Computed values

## Ca₀.₆₃₁Ba₀.₃₆₉O (space group #225), random alloy
r2SCAN results
ΔH_f: -2.9 eV/atom

## InP, Mg on the In site complexed with N on the P site
HSE06 results
remark: shallow levels aren't counted
most favorable charge state for all E_F from VBM to CBM: -1 e